compound & space group & theory & net spin moment [μB per atom] \\
\hline
Zn$_{2}$AlCr$_{3}$Se$_{8}$ & R$\bar{3}$m & DFT (r2SCAN) & 0.0 \\